First-principles data

crystal	system	theory	remark	thermochemical threshold energy at 0 K [eV]
gas-phase dipolar dissociation e⁻ + Co(CO)2(NO)(PH3) → Co(CO)(NO)(PH3)⁻ + CO⁺ + e⁻	-	CCSD(T)//ωB97X-D3(BJ)	not checked against measurements; some of this molecule's thresholds have a large triples correction	14.54
gas-phase dissociative electron attachment e⁻ + Si(OMe)2(OEt) → Si(OMe)(OEt)⁻ + OCH3	-	CCSD(T)//ωB97X-D3(BJ)	not checked against measurements	3.07
gas-phase dissociative ionization e⁻ + CrO2(OH)(OiPr) → CrO2(OH) + OiPr⁺ (rearranged) + 2 e⁻	-	r2SCAN-D4//ωB97X-D3(BJ)	not checked against measurements; the double hybrid and the other functionals disagree	9.15
gas-phase dissociative ionization e⁻ + YCl2(NHtBu) → YCl2⁺ + NHtBu + 2 e⁻	-	B2GP-PLYP-D3(BJ)//ωB97X-D3(BJ)	not checked against measurements	10.74
the gas-phase dissociative ionization e⁻ + SiMe2Ph → SiMePh⁺ + CH3 + 2 e⁻	-	CCSD(T)//ωB97X-D3(BJ)	not checked against measurements	10.13
gas-phase ion-pair formation e⁻ + SeMe(NiPr2) → Se(NiPr2)⁺ + CH3⁻ + e⁻	-	PBE0-D3(BJ)//ωB97X-D3(BJ)	not checked against measurements	9.50
gas-phase dissociative ionization e⁻ + PH2(hmds) → PH(hmds) + H⁺ + 2 e⁻	hmds: bis(trimethylsilyl)amido	B2GP-PLYP-D3(BJ)//ωB97X-D3(BJ)	not checked against measurements	16.65
gas-phase electron-attachment dissociation of NbF5(NC5H5) into [NbF4(NC5H5)]⁻ + F	py: pyridine	PBE0-D3(BJ)//ωB97X-D3(BJ)	not checked against measurements	3.95
gas-phase dissociative electron attachment e⁻ + BMe2(dmae) → BMe(dmae)⁻ (rearranged) + CH3	dmae: 2-dimethylaminoethoxo	CCSD(T)//ωB97X-D3(BJ)	not checked against measurements	4.31
gas-phase ion-pair formation e⁻ + SnCl2(NMe2) → SnCl2⁻ + NMe2⁺ (rearranged) + e⁻	-	B2GP-PLYP-D3(BJ)//ωB97X-D3(BJ)	not checked against measurements	5.23
gas-phase ion-pair formation e⁻ + InMe2Ph → InMe2⁺ + Ph⁻ + e⁻	-	CCSD(T)//ωB97X-D3(BJ)	not checked against measurements	8.00
gas-phase ion-pair formation e⁻ + ZrF2(NMe2)2 → ZrF2(NMe2)⁻ + NMe2⁺ (rearranged) + e⁻	-	r2SCAN-D4//ωB97X-D3(BJ)	not checked against measurements	9.08
the gas-phase dissociative ionization e⁻ + Mg(NH2)(NHtBu) → Mg(NHtBu) + NH2⁺ + 2 e⁻	-	PBE0-D3(BJ)//ωB97X-D3(BJ)	not checked against measurements	14.49
the gas-phase ion-pair formation e⁻ + InCl2(hmds) → InCl(hmds)⁺ + Cl⁻ + e⁻	hmds: bis(trimethylsilyl)amido	ωB97M-V//ωB97X-D3(BJ)	not checked against measurements	6.94
gas-phase dissociative ionization e⁻ + Mg(OH)(OtBu) → Mg(OH) + OtBu⁺ (rearranged) + 2 e⁻	-	CCSD(T)//ωB97X-D3(BJ)	not checked against measurements	10.21
gas-phase dissociative ionization e⁻ + MgCp(NCO) → Mg(NCO)⁺ + Cp + 2 e⁻	-	CCSD(T)//ωB97X-D3(BJ)	not checked against measurements	11.46
the gas-phase dissociative electron attachment e⁻ + Co(NH2)(iPr-amd) → Co(iPr-amd)⁻ + NH2	iPr-amd: N,N'-diisopropylacetamidinato	r2SCAN-D4//ωB97X-D3(BJ)	not checked against measurements; a ground state's spin is unsure	2.98
gas-phase dissociative electron attachment e⁻ + YH(tBu)2 → Y(tBu)2⁻ (rearranged) + H	-	ωB97M-V//ωB97X-D3(BJ)	not checked against measurements	2.33
gas-phase dissociative electron attachment e⁻ + BMe3(OMe2) → BMe2(OMe2) + CH3⁻	-	PBE0-D3(BJ)//ωB97X-D3(BJ)	not checked against measurements	4.12
gas-phase dissociative ionization e⁻ + PtMe2(PMe3) → PtMe2 + PMe3⁺ + 2 e⁻	-	B2GP-PLYP-D3(BJ)//ωB97X-D3(BJ)	not checked against measurements	9.56
the gas-phase dissociative ionization e⁻ + Mg(OH)(hfac) → Mg(hfac) + OH⁺ + 2 e⁻	hfac: hexafluoroacetylacetonato	PBE0-D3(BJ)//ωB97X-D3(BJ)	not checked against measurements	17.53
the gas-phase dissociative electron attachment e⁻ + SiCl3(StBu) → SiCl3⁻ + StBu	-	CCSD(T)//ωB97X-D3(BJ)	not checked against measurements	0.86
the gas-phase dissociative electron attachment e⁻ + Cu(thd)2 → Cu(thd) + thd⁻	thd: 2,2,6,6-tetramethyl-3,5-heptanedionato	PBE0-D3(BJ)//ωB97X-D3(BJ)	not checked against measurements	0.60
gas-phase dissociative ionization e⁻ + WO(NMe2) → WO + NMe2⁺ (rearranged) + 2 e⁻	-	CCSD(T)//ωB97X-D3(BJ)	not checked against measurements; a ground state's spin is unsure	9.18